{"formula": "Al17ZrB36", "sg": "R-3m, No. 166", "xc": "MS-B86bl", "DOS near EF (about ±0.4 eV) [states/eV per atom]": 0.106}
{"formula": "CuAg5Sc6", "sg": "Immm, No. 71", "xc": "DFT-r2SCAN", "DOS near EF (about ±0.4 eV) [states/eV per atom]": 0.803}
{"formula": "ZrPd5As", "sg": "P4/mmm", "case": "neutral Zr vacancy, 28-atom cell", "xc": "DFT-PBEsol", "DOS near EF (about ±0.4 eV) [states/eV per atom]": 0.294}
{"formula": "NiAs-type nickel polonide", "case": "neutral interstitial Po, supercell size: 32 atoms", "xc": "r²SCAN+rVV10", "DOS near EF (about ±0.4 eV) [states/eV per atom]": 0.627}